DFT results

r2SCAN shifted to the HSE06 gap gives SrB5O7F3 (Cmc21) a refractive index n along [100] at λ = 589 nm of 1.54, a real part of the refractive index for E ∥ b at 589 nm of 1.48 and a real part of the refractive index for E ∥ c at 589 nm of 1.53. r2SCAN+rVV10 gives C9H20LiN3O2S (P-1, no. 2) an energy above the hull (EAH) of 196 meV per atom, an E_coh of 4.16 eV/atom and a theoretical density of 1.25 g/cm^3. r2SCAN+rVV10 gives Tm3Na3TeSe8 (R-3m, no. 166) (remark: 4f levels left out) an energy above the hull (EAH) of 14 meV per atom, a theoretical density of 5.72 g/cm^3 and a SOC-corrected formation energy of -1.573 eV/atom. r2SCAN+rVV10 predicts that CsAg2TaS4 (Ama2) has an electron effective mass along [001] of 1.8 m0, an electron effective mass along b of 2.1 m0 and an electron effective mass me* along the a direction of 3.4 m0. r2SCAN gives Sn3Zn2Sr3 (Cmcm, no. 63) an optical absorption per unit volume of a small spherical particle in water between 400 and 700 nm of 11 μm²/μm³ and an optical absorption per unit volume of a small spherical particle in water between 700 and 1350 nm of 3.1 μm²/μm³. r2SCAN predicts that IrGaYO6 (P-31c, no. 163) has a mh (∥ ab) of 2.5 m0 and an effective hole mass along the crystallographic c axis of 2.9 m0. r2SCAN+rVV10 shifted to the HSE06 gap gives C6H8CdCl2N2 (P2_1/m, no. 11) a static refractive index n(0) of 1.79, a clamped-ion dielectric permittivity ε(∞) of 3.22, a n at 589 nm of 1.84, a long-wavelength Δn of 0.279, a birefringence at 589 nm of 0.315 and an Abbe no. of 25. r2SCAN+rVV10 predicts that Pd2KRb3As2 (Pm, no. 6) has a spontaneous magnetization of 0.052 T and a spin polarization P at the Fermi energy of -42 %.